Computed values

## clean β-Si₃N₄(0001) surface, In atom (bonded to 3 N of the surface) of reacted InMe3 (split into In (on N) and 3 × CH3 (on Si)), coverage 0.67 per nm²
r²SCAN+rVV10 results
remark: the surface is metastable, as it has a lower form; other products may be lower
interatomic distance of the In-N bond (adsorbate to substrate): 2.15 Å
perpendicular height above the outermost heavy atom of the adsorbate-free substrate: -0.3 Å